Simulation summary

According to PET-MAD-S 1.6 (machine-learned potential), a neutral S vacancy (5-fold site) in LiSbS2 in R-3 (48-atom cell, from the pure elements) has a formation energy E_f of 1.76 eV.
At the optB88-vdW level, neutral antisite Sb on the As sublattice (Sb_As) (site 4 of 5) in Al6 As5 Ga2 Sb3 in #8 (relative to the pure elements, supercell of 48 atoms) (remark: doubtful: it includes the strain energy of another functional's geometry) shows a formation energy E_f of 0.82 eV.
According to rev-vdW-DF2, a neutral Sr-on-Li antisite in Li2SrSnSe4 in I-42m (32-atom cell, from the pure elements) (remark: doubtful: it includes the strain energy of another functional's geometry) has a formation energy E_f of -0.22 eV.
According to r2SCAN meta-GGA, a neutral W monovacancy (V_W) (next to 2 Mo, 1 Nb and 5 W) in Mo2 Nb1 W5 in #12 (relative to the pure elements, supercell of 24 atoms) has a formation energy E_f of 4.05 eV.
At the r2SCAN meta-GGA level, a neutral Cu monovacancy (V_Cu) in Cu1 Ni4 Ta1 in #216 (relative to the pure elements, supercell of 24 atoms) shows a formation energy E_f of 1.84 eV.
At the rVV10 level, a neutral S vacancy (site 3 of 6) in Hf5S6Se2Te2 in Cm (30-atom cell, from the pure elements) (remark: doubtful: it relaxed to a cell whose proportions differ from the given one's by over 8%) shows a formation energy E_f of 4.07 eV.
According to DFT-LDA, a neutral Sn monovacancy (V_Sn) in Si1 Sn3 Zr5 in #193 (relative to the pure elements, supercell of 36 atoms) (remark: doubtful: it includes the strain energy of another functional's geometry) has a formation energy E_f of 4.43 eV.
According to SOGGA, a neutral native Ta interstitial (Ta_i) in Ni1 Ta1 Te2 in #53 (relative to the pure elements, supercell of 32 atoms) (remark: doubtful: it includes the strain energy of another functional's geometry) has a formation energy E_f of 2.00 eV.